First-principles data

| Compound | Space group | System | Functional | Remark | Isotropic ³¹P hyperfine coupling constant [MHz] | Anisotropic part of the ³¹P hyperfine tensor, (A∥ − a_iso)/2 [MHz] |
|---|---|---|---|---|---|---|
| 3C-GaP | - | Si-Si pair (SiGa–SiGa), charge +1, spin 1/2, about C2v symmetry, nucleus: P with 2 Si at 2.30 to 2.31 Å and 2 Ga at 2.42 Å, 2.3 Å from the atom with the most spin | HSE06 hybrid DFT | the isotropic part lacks core polarization | 749 | -21.8 |
| zinc-blende InP | - | vacancy-N pair (VIn–NP), charge -2, spin 1/2, about Cs symmetry, nucleus: P with 3 In at 2.52 to 2.53 Å, 3.99 Å from the atom with the most spin, mean of 2 alike | HSE06 hybrid DFT | the isotropic part lacks core polarization | 62.8 | 6.28 |
| sinoite (Si2N2O) | - | P-C pair (PSi–CN), charge +1, spin 1/2, about C1 symmetry, nucleus: P with 1 O at 1.56 Å, 2 N at 1.63 to 1.65 Å and 1 C at 1.73 Å, part of the defect, 1.73 Å from the atom with the most spin | HSE06 hybrid DFT | the isotropic part lacks core polarization | -82.4 | 3.91 |
| HfSiO4 | I41/amd | P on Si's site next to Ti on Hf's site, charge -1, spin 1, about Cs symmetry, nucleus: P with 4 O at 1.51 to 1.56 Å, part of the defect, 3.17 Å from the atom with the most spin | r²SCAN on HSE06 geometries | the isotropic part lacks core polarization | 2.77 | 1.07 |